## KYF4 (space group R-3m), +4.5% shear strain between [0001] and [1-100]
SevenNet-0 (machine-learned potential) results
lowest optical phonon at the zone centre (negative if imaginary): 81.65 cm⁻¹

## ordered AlP0.4As0.6 (space group Cm)
GFN1-xTB (tight binding) results
lowest optical phonon at the zone centre (negative if imaginary): 62.32 cm⁻¹

## B11 TiAg (space group P4/nmm), +0.75% uniaxial strain along [100]
PET-MAD-S 1.6 (machine-learned potential) results
lowest optical phonon at the zone centre (negative if imaginary): 101.1 cm⁻¹

## Ca2Hg3Si (space group R-3m)
PBE+D3(BJ) results
lowest optical phonon at the zone centre (negative if imaginary): -28.94 cm⁻¹

## 1T-TaS2
optB88-vdW results
lowest optical phonon at the zone centre (negative if imaginary): 204.3 cm⁻¹

## ScAlO3 (space group R3c)
SevenNet-0 (machine-learned potential) results
lowest optical phonon at the zone centre (negative if imaginary): 227.4 cm⁻¹

## rock-salt MgSe (space group Fm-3m), -0.75% uniaxial strain along [110]
r2SCAN results
lowest optical phonon at the zone centre (negative if imaginary): 177.9 cm⁻¹
mean electronic relative permittivity: 5.757
long-wavelength refractive index (mean over directions): 2.399
lab value: unstrained MgSe (rock salt, Fm-3m): refractive index = 2.44 (at 589 nm); unstrained MgSe (rock-salt, Fm-3m): electronic permittivity = 5.95

## wurtzite InAs (space group P63mc), +3% biaxial strain in the (0001) plane, other dimensions held
PET-OMAD-S (machine-learned potential) results
lowest optical phonon at the zone centre (negative if imaginary): 43.74 cm⁻¹

## ordered Sn0.5Si0.5O2 (space group Cmmm)
PBE results
lowest optical phonon at the zone centre (negative if imaginary): 142.2 cm⁻¹

## B4PAsSb2 (space group Cm)
PET-OMAD-S (machine-learned potential) results
lowest optical phonon at the zone centre (negative if imaginary): 102.0 cm⁻¹

## CoRhAl (space group P3m1)
SevenNet-0 (machine-learned potential) results
lowest optical phonon at the zone centre (negative if imaginary): 102.9 cm⁻¹

## ordered Cd0.875Zn0.125Te (space group P3m1)
Stillinger-Weber (force field) results
lowest optical phonon at the zone centre (negative if imaginary): 18.51 cm⁻¹

## wurtzite AlN, -1% uniaxial strain along [0001]
PBEsol results
lowest optical phonon at the zone centre (negative if imaginary): 237.2 cm⁻¹
mean electronic relative permittivity: 4.569
long-wavelength refractive index (mean over directions): 2.138
birefringence (extraordinary less ordinary index): 0.051
lab value: unstrained AlN (P63mc): electronic permittivity = 4.6; unstrained AlN (wurtzite, P63mc): refractive index = 2.15 (300 K, infrared)

## LaAlH6 (space group R-3m)
MACE-MPA-0+D3(BJ) (machine-learned potential) results
lowest optical phonon at the zone centre (negative if imaginary): -277.6 cm⁻¹

## In3Ga4As3Sb4 (space group R3m)
MACE-MPA-0+D3(BJ) (machine-learned potential) results
lowest optical phonon at the zone centre (negative if imaginary): 21.76 cm⁻¹

## Pd2Ni3 (space group R-3m)
MACE-MPA-0 (machine-learned potential) results
lowest optical phonon at the zone centre (negative if imaginary): 69.81 cm⁻¹

## Li8GeO6 (space group R-3)
PBEsol results
lowest optical phonon at the zone centre (negative if imaginary): 204.6 cm⁻¹
mean electronic relative permittivity: 3.296
long-wavelength refractive index (mean over directions): 1.815
birefringence (extraordinary less ordinary index): 0.019

## TlGaSb2 (space group P-4m2)
r2SCAN results
lowest optical phonon at the zone centre (negative if imaginary): 10.94 cm⁻¹

## ZrTa2 (space group I4/mmm)
EAM (force field) results
lowest optical phonon at the zone centre (negative if imaginary): 124.4 cm⁻¹

## Si2GeO6 (space group C2), +0.8% biaxial strain in the (010) plane
MACE-MPA-0 (machine-learned potential) results
lowest optical phonon at the zone centre (negative if imaginary): 110.8 cm⁻¹

## Cs4SnO4 (space group C2/c)
MACE-MPA-0 (machine-learned potential) results
lowest optical phonon at the zone centre (negative if imaginary): 20.77 cm⁻¹

## In5GaN6 (space group Cm)
PBE results
lowest optical phonon at the zone centre (negative if imaginary): 85.14 cm⁻¹

## SrGaGeH (space group P3m1), -2% biaxial strain in the (10-10) plane
PBE results
lowest optical phonon at the zone centre (negative if imaginary): 113.8 cm⁻¹

## MgCd2PbO4 (space group Amm2)
MACE-MPA-0 (machine-learned potential) results
lowest optical phonon at the zone centre (negative if imaginary): -27.87 cm⁻¹